## ordered Sn₀.₅Si₀.₅O₂ [#65], under biaxial strain of -0.75% in the (001) plane
rev-vdW-DF2 results
energy relative to the unstrained cell: 1.402 meV/atom
mean in-plane stress, positive in tension: -2.947 GPa

## Hf3ZrO8 [P-42m], +2% uniaxial strain along [001]
DFT-LDA results
energy relative to the unstrained cell: 4.126 meV/atom
uniaxial stress, positive in tension: 6.431 GPa

## ordered In₀.₂₅Ga₀.₂₅Al₀.₅N [#156], under uniaxial strain of +0.5% in the [11̄00] direction
PET-OMAD-S (machine-learned potential) results
energy relative to the unstrained cell: 0.201 meV/atom
uniaxial stress, positive in tension: 1.135 GPa

## zinc-blende mercury selenide, under biaxial strain of +1.5% in the (001) plane
DFT (PBEsol) results
energy relative to the unstrained cell: 1.368 meV/atom
mean in-plane stress, positive in tension: 0.528 GPa

## C14 Laves phase NbFe2 [P63/mmc], +1% biaxial strain in the (0001) plane
PET-OMat-S (machine-learned potential) results
energy relative to the unstrained cell: 1.717 meV/atom
mean in-plane stress, positive in tension: 1.976 GPa

## TaPt₃ [#59], under biaxial strain of -1% in the (001) plane
PET-OMat-S (machine-learned potential) results
energy relative to the unstrained cell: 4.152 meV/atom
mean in-plane stress, positive in tension: -4.292 GPa

## SrZrO₃ (strontium zirconate) [#62], under biaxial strain of +0.75% in the (001) plane
DFT (PBEsol) results
energy relative to the unstrained cell: 1.254 meV/atom
mean in-plane stress, positive in tension: 2.015 GPa

## FeVO4 [Cmcm], +2.25% shear strain between [001] and [010]
PET-OMat-S (machine-learned potential) results
remark: not the ground state
energy relative to the unstrained cell: 1.086 meV/atom
shear stress: 1.274 GPa

## zinc-blende GaBi [F-43m], -0.8% uniaxial strain along [001]
DFT (PBEsol) results
energy relative to the unstrained cell: 0.217 meV/atom
uniaxial stress, positive in tension: -0.286 GPa

## Au5Sb [R32], +1.6% biaxial strain in the (0001) plane, other dimensions held
PET-OMat-S (machine-learned potential) results
energy relative to the unstrained cell: 6.905 meV/atom
mean in-plane stress, positive in tension: 3.413 GPa

## ZrMoO₄ [#4], +4.5% strain along the [001] axis, no transverse cell relaxation
DFT (PBEsol) results
remark: doubtful
energy relative to the unstrained cell: 22.32 meV/atom

## LiAg₃Cl₄ [#215], under biaxial strain of -3% in the (001) plane
CHGNet 0.3.0 (machine-learned potential) results
energy relative to the unstrained cell: 0.048 meV/atom
mean in-plane stress, positive in tension: -0.050 GPa

## defect chalcopyrite zinc indium selenide, under biaxial strain of -2% in the (001) plane
DFT (PBEsol) results
energy relative to the unstrained cell: 3.636 meV/atom
mean in-plane stress, positive in tension: -1.144 GPa

## Ag₂Ni₃Sn₂ [#12], under biaxial strain of -1.2% in the (001) plane
MACE-MPA-0 (machine-learned potential) results
energy relative to the unstrained cell: 1.149 meV/atom
mean in-plane stress, positive in tension: -0.823 GPa

## CaMgF4 [Cmmm], +1.2% uniaxial strain along [100]
DFT (PBEsol) results
energy relative to the unstrained cell: 0.742 meV/atom
uniaxial stress, positive in tension: 1.556 GPa

## WS2, sheet, +1% biaxial strain in its plane
CHGNet 0.3.0+D3(BJ) (machine-learned potential) results
energy relative to the unstrained cell: 3.482 meV/atom
mean in-plane stress, positive in tension: 1.679 N/m

## Si₃As₄ [#159], under biaxial strain of -2.4% in the (0001) plane
PET-MAD-S 1.6+D3(BJ) (machine-learned potential) results
energy relative to the unstrained cell: 9.673 meV/atom
mean in-plane stress, positive in tension: -2.886 GPa

## Ga2Al2N2AsP [P2], +0.5% biaxial strain in the (001) plane
DFT (PBE) results
energy relative to the unstrained cell: 0.418 meV/atom
mean in-plane stress, positive in tension: 0.808 GPa

## NaYbS₂ [#166], under uniaxial strain of -1% in the [0001] direction
DFT (PBEsol) results
remark: 4f levels left out
energy relative to the unstrained cell: 0.512 meV/atom
uniaxial stress, positive in tension: -0.663 GPa

## SiO2 [P6322], -1.2% biaxial strain in the (0001) plane
non-SCC DFTB (tight binding) results
energy relative to the unstrained cell: 0.836 meV/atom
mean in-plane stress, positive in tension: -0.766 GPa

## ordered Ta₀.₅Nb₀.₅WCN [#25], under biaxial strain of +1.5% in the (001) plane
MACE-MPA-0 (machine-learned potential) results
energy relative to the unstrained cell: 10.41 meV/atom
mean in-plane stress, positive in tension: 10.30 GPa

## LaNi₂Zn [#194], under biaxial strain of +3% in the (101̄0) plane
MACE-MPA-0 (machine-learned potential) results
energy relative to the unstrained cell: 11.16 meV/atom
mean in-plane stress, positive in tension: 3.400 GPa

## ferroelectric orthorhombic zirconia, under biaxial strain of -1.5% in the (001) plane
CHGNet 0.3.0 (machine-learned potential) results
energy relative to the unstrained cell: 5.112 meV/atom
mean in-plane stress, positive in tension: -4.846 GPa

## Sb₃As [#166], under biaxial strain of +1.5% in the (0001) plane
DFT (PBE) results
energy relative to the unstrained cell: 3.821 meV/atom
mean in-plane stress, positive in tension: 1.373 GPa

## ordered In₀.₅Ga₀.₅P₀.₅Sb₀.₅ [#25], under biaxial strain of -1.2% in the (100) plane
r2SCAN meta-GGA results
energy relative to the unstrained cell: 3.193 meV/atom
mean in-plane stress, positive in tension: -1.576 GPa

## wurtzite indium nitride, biaxially strained by -4.5% in the (101̄0) plane, cell otherwise fixed
AM05 results
energy relative to the unstrained cell: 59.81 meV/atom
mean in-plane stress, positive in tension: -14.64 GPa

## W (tungsten) [#229], under biaxial strain of -2% in the (001) plane
DFT (PBE) results
remark: doubtful
energy relative to the unstrained cell: 22.39 meV/atom

## CeScSi-type GdTiGe, under biaxial strain of -1% in the (001) plane
PET-OMat-S (machine-learned potential) results
energy relative to the unstrained cell: 1.864 meV/atom
mean in-plane stress, positive in tension: -1.398 GPa

## LiBaP [P-62m], +0.8% biaxial strain in the (0001) plane
PBE+D3(BJ) results
energy relative to the unstrained cell: 0.613 meV/atom
mean in-plane stress, positive in tension: 0.481 GPa

## γ-silver iodide, biaxially strained by +3% in the (001) plane, cell otherwise fixed
DFT (PBE) results
energy relative to the unstrained cell: 10.21 meV/atom
mean in-plane stress, positive in tension: 1.399 GPa

## brannerite-type zinc metavanadate, biaxially strained by -2.4% in the (001) plane, cell otherwise fixed
r2SCAN meta-GGA results
energy relative to the unstrained cell: 14.28 meV/atom
mean in-plane stress, positive in tension: -8.686 GPa

## LaFe3Si2 [P6/mmm], +1.2% biaxial strain in the (0001) plane
rSCAN results
remark: doubtful
energy relative to the unstrained cell: 2.511 meV/atom